Simulation summary

[HISS] V_Al near the interface of coherently strained Al0.25Ga0.75N on GaN(0001), 1.0 Å into the Al0.25Ga0.75N from interface 2, the N face, (000-1), of GaN against Al0.25Ga0.75N, at a site bonded to 4 N, Fermi level at the VBM of GaN, against fcc Al (remark: one site in one model; a hybrid's energy for a metal is a doubtful reference; not checked against measurements): E^f (q = 0) = 10.09 eV, E^f (q = -1) = 11.69 eV, E^f (q = -2) = 13.90 eV, E^f (q = -3) = 16.54 eV
[optB88-vdW//rev-vdW-DF2] Al adatom on the Mo(110) surface with an initial Al areal density of 14.3 nm⁻², slab cell with a surface area of 1.12 nm² (remark: the same calculation in rev-vdW-DF2 missed its lab check on clean surfaces): formation energy, Al(s) reference = -0.06 eV, ΔE_ads relative to the clean surface (positive = weaker adsorption) = 0.54 eV
[optB88-vdW//rev-vdW-DF2] CH3CH(CH3)O adsorbed on Pt(111) (remark: the same calculation in rev-vdW-DF2 missed its lab check): formation energy referenced to gas-phase CH4, H2O and H2 = 2.15 eV
[HISS] C vacancy near the interface of SiO2 on the (1-100) face of 4H-SiC, 5.6 Å into the 4H-SiC from interface 2, at a site bonded to 4 Si, Fermi level at the VBM of 4H-SiC, against graphite (remark: one site in one model; not checked against measurements): E^f (q = +2) = 1.43 eV, E^f (q = +1) = 3.33 eV, E^f (q = 0) = 5.41 eV, E^f (q = -1) = 8.41 eV, E^f (q = -2) = 11.62 eV